Computed values

Formula & Space group & Case & Theory & Calculated bandgap [eV] \\
\hline
orthorhombic AlIn$_3$Sb$_2$P$_2$ & Cmm2, orthorhombic & at 3 GPa & r2SCAN & 0.66 \\